{"formula": "(100)-oriented TiRu4Ge3 surface", "sg": "I4/mmm", "case": "t_film = 6.4 Å", "xc": "PBEsol", "density of states within about 0.2 eV of the Fermi level [states/eV per atom]": 0.696}
{"formula": "(100)-oriented Zr2Pt2Ga surface", "sg": "C2/c", "case": "t_film = 4.4 Å", "xc": "r2SCAN+SOC", "density of states within about 0.2 eV of the Fermi level [states/eV per atom]": 0.647}
{"formula": "NdRu2Ge2", "sg": "I4/mmm", "xc": "vdW-DF2", "density of states within about 0.2 eV of the Fermi level [states/eV per atom]": 0.465}
{"formula": "(10-10)-oriented Zr3PdAu2Zn3 surface", "sg": "P-62m", "case": "t_film = 19.3 Å", "xc": "HISS", "density of states within about 0.2 eV of the Fermi level [states/eV per atom]": 0.562}